Q: What does MACE-MPA-0 (machine-learned potential) give for PdSiS (No. 29)?
A: The formation energy is -0.4 eV per atom.

Q: What does PET-OMat-S (machine-learned potential) give for scheelite-type LuVO4 (I41/a) (+1.6% uniaxial strain along [100])?
A: The energy relative to the unstrained cell is 1.497 meV/atom and the uniaxial stress, positive in tension is 2.629 GPa.

Q: What does r2SCAN give for Fe3O4 (Cmcm) (at 15 GPa) (remark: not the ground state)?
A: The magnetic moment is 2.0 μB per atom.
Measurements on Fe3O4 (inverse spinel, Fd-3m) at ambient pressure find a saturation moment per atom of 0.57 μB (0 K, rounded value).

Task: estimate the HSE06 result for V2CoIrSi2 (vanadium cobalt iridium silicide) (No. 115).
Answer: volume 14 Å³ per atom

Q: What does PBEsol give for Mg2SnSiN4 (No. 82)?
A: The calculated smallest direct gap is 2.415 eV.

Q: What does PBEsol give for AgHg2InSe2S2 (No. 1)?
A: The volume is 26 Å³ per atom.

Task: estimate the LDA result for HfZr2NbSe8 (hafnium zirconium niobium selenide) (No. 10).
Answer: density of states within about 0.4 eV of the Fermi level 0.343 states/eV per atom

Task: estimate the rVV10 result for hcp Ar (remark: doubtful: two programs disagree under rVV10).
Answer: volume 35 Å³ per atom

Task: estimate the r2SCAN result for RbMnC3N3 (Fm-3m).
Answer: magnetic moment 0.1 μB per atom

Q: What does r2SCAN+rVV10 give for C18H14O2S2 (No. 2) (at 2 GPa)?
A: The hole mass (harmonic mean over directions) is 1.335 m_e.

Q: What does HSE06 give for MnRh7 (Fm-3m)?
A: The magnetic moment is 0.0 μB per atom.

Task: estimate the LDA result for the Ir-Co-Ni compound IrCo4Ni (No. 156).
Answer: formation energy 0.1 eV per atom

Task: estimate the r2SCAN result for the Mg-Zr-Pd compound MgZrPd2 (No. 194).
Answer: density of states within about 0.2 eV of the Fermi level 0.604 states/eV per atom, shear modulus (Hill average) 38.38 GPa, Young's modulus (Hill average) 104.7 GPa, elastic constant C11 180.7 GPa, elastic constant C12 96.79 GPa and elastic constant C13 99.35 GPa

Q: What does r2SCAN give for NbMo2CrN4 (niobium molybdenum chromium nitride) (No. 156)?
A: The reflectance at 589 nm is 56.84 %, the refractive index at 589 nm is 2.613, the extinction coefficient at 589 nm is 3.341, the refractive index at 193 nm is 2.111 and the extinction coefficient at 193 nm is 1.636.

Task: estimate the PBEsol result for Mn2FeAs (manganese iron arsenide) (No. 216) (uniaxial strain ε = -1% along [111]).
Answer: density of states within about 0.2 eV of the Fermi level 0.777 states/eV per atom, mean Fermi velocity 1.671 10⁵ m/s, spin polarisation near the Fermi level 96.84 %, largest spin moment on one atom 2.617 μB, energy relative to the unstrained cell 1.206 meV/atom and uniaxial stress, positive in tension -3.426 GPa

Task: estimate the PBEsol result for ordered Hg0.75Zn0.25S (No. 38).
Answer: calculated band gap 0.0 eV

Q: What does SevenNet-0 (machine-learned potential) give for the Co-Ni-Cu compound Co2NiCu2 (No. 166) (remark: without LO-TO splitting)?
A: The highest zone-center phonon is 269 cm⁻¹.

Task: estimate the r2SCAN result for HfZrMo2O10 (hafnium zirconium molybdenum oxide) (No. 2).
Answer: formation energy -2.7 eV per atom

Q: What does HSE06 give for the Au-Ag compound Au8Ag3 (No. 12) (biaxially strained by +3% in the (001) plane, cell otherwise fixed)?
A: The calculated band gap is 0.0 eV.

Q: What does MACE-MPA-0 (machine-learned potential) give for NbNiSi (niobium nickel silicide) (No. 74)?
A: The formation energy is -0.7 eV per atom.

Q: What does PBEsol give for TiNb3Co7Al (R3m)?
A: The magnetic moment is 0.1 μB per atom.

Task: estimate the r2SCAN result for Ta2WFe (P4/mmm) (spins alternating (110) planes) (remark: doubtful: it includes the strain energy of another functional's geometry).
Answer: energy relative to the ferromagnetic start 142.3 meV per Fe atom

Task: estimate the rMS-RPBEl result for Mg2Sc6N (Fm-3m).
Answer: formation energy -0.4 eV per atom

Q: What does PET-OMat-S (machine-learned potential) give for the Au-Co-In compound Au3CoIn2 (No. 156) (remark: without LO-TO splitting)?
A: The highest zone-center phonon is 212 cm⁻¹.

Task: estimate the r2SCAN result for the Ta-W-Co compound TaWCo6 (No. 107).
Answer: density of states within about 0.2 eV of the Fermi level 0.875 states/eV per atom

Task: estimate the r2SCAN result for Zr3ReAl3Si2 (zirconium rhenium aluminum silicide) (No. 189) (under uniaxial strain of +3% in the [0001] direction, other dimensions fixed).
Answer: density of states within about 0.2 eV of the Fermi level 0.511 states/eV per atom, energy relative to the unstrained cell 11.72 meV/atom and uniaxial stress, positive in tension 7.098 GPa

Q: What does rev-vdW-DF2 give for W2SSeTe2 (No. 156)?
A: The shear modulus (Hill average) is 35.73 GPa, the Young's modulus (Hill average) is 85.53 GPa, the elastic constant C11 is 171.6 GPa, the elastic constant C12 is 31.85 GPa and the elastic constant C13 is 11.28 GPa.

Q: What does BLYP give for LiZrIrSn (F-43m)?
A: The elastic constant C44 is 80.18 GPa, the Poisson's ratio (Hill average) is 0.297, the longitudinal speed of sound in a polycrystal is 4.660 km/s, the transverse speed of sound in a polycrystal is 2.502 km/s and the elastic Debye temperature is 318.2 K.

Task: estimate the HSE12s result for KCu2AsO4 (I222).
Answer: calculated smallest direct gap 2.783 eV

Q: What does PBEsol give for the Cr-Co-Ir compound Cr2Co3Ir3 (No. 69) (under uniaxial strain of +2.25% in the [100] direction, other dimensions fixed) (remark: doubtful)?
A: The mean distance to the nearest neighbour is 2.584 Å, the shortest distance from Cr to its first shell of neighbours is 2.584 Å and the longest distance from Cr to its first shell of neighbours is 2.591 Å.

Q: What does r2SCAN give for Al2Ga2SnO8 (aluminum gallium tin oxide) (No. 12)?
A: The mean distance from the Al site to its 4 nearest neighbours is 1.773 Å.

Q: What does r2SCAN give for Hf6MnAsP (P-6) (spins alternating (0001) planes) (remark: doubtful: it includes the strain energy of another functional's geometry)?
A: The energy relative to the ferromagnetic start is 152.0 meV per Mn atom.